DFT results

InGaZnO4 (R3m) with Y on 11.1% of the Zn sites (1.4×10²¹ cm⁻³), crystal with Ga and Zn in separate layers, periodic array of neutral dopants, at the undoped r2SCAN lattice, no spin-orbit coupling by LAK on r2SCAN geometries (remark: the same calculation in HSE06 missed its lab check) → Moss–Burstein shift from rigid-band filling of the pure host to the same electron concentration 1.323 eV, optical effective mass of the undoped host in the rigid-band approximation at the same electron concentration 0.466 m0, unscreened plasma energy of the undoped host in the rigid-band approximation at the same electron concentration 2.01 eV